Crystal  System  Method  Remark  Result
HfO2/SiO2/Si0.75Ge0.25(001) (channel strained to Si)  Si dangling bond (backed by one Ge, one O and one Si) with added OH (charge 0; 0.2 Å into the amorphous SiO2 from the Si0.75Ge0.25/SiO2 interface at the channel's upper face; nearest its centre are O at 0.5 Å, H at 1.0 Å and Si at 1.3 Å) in a stack  PBEsol on HSE06 geometries  atoms' shifts narrowly missed their lab check; one small model of the interface; the alloy is an ordered stand-in  initial-state shift in the 2p binding energy of one silicon atom caused by the defect centered 1.3 Å away 0.34 eV; initial-state shift in the 1s binding energy of one oxygen atom caused by the defect centered 2.4 Å away 0.05 eV; defect-induced chemical shift of the oxygen 1s binding energy (initial state, one atom, lower-valued of 2 environments at 2.7 Å from the defect centre) -0.06 eV; defect-induced initial-state O 1s binding-energy shift for one atom 2.7 Å from the defect center (higher-valued of 2 site types at that distance) 0.26 eV; initial-state shift in the 2p binding energy of one germanium atom caused by the defect centered 2.9 Å away -0.05 eV; initial-state shift in the 2p binding energy of one silicon atom caused by the defect centered 3.1 Å away -0.10 eV
Au adatom on free-standing monolayer MoSi2N4  -  r2SCAN+rVV10  -  stable defect charge q (EF = midgap) 0.00 e
Al(CH3CH(CH2)CH3)2(Me-amd) adsorbed on Al/Ru-terminated RuAl(110)  Me-amd: N,N'-dimethylacetamidinate  r2SCAN+rVV10//rev-vdW-DF2  the same calculation in rev-vdW-DF2 missed its lab check; the slab's lower magnetic state isn't used  binding energy to the surface (negative if bound) -3.11 eV; formation energy w.r.t. Al(s) + CH4(g) + NH3(g) + H2(g) 6.53 eV
Li at the Σ5 (310)[001] symmetric tilt grain boundary in fcc Cu  substituting for Cu 3.3 Å from the boundary plane, one solute atom per 0.81 nm²  r2SCAN  this method missed its lab check  E_seg vs. substitutional solute in bulk Cu (E_seg < 0: segregation favored) 0.02 eV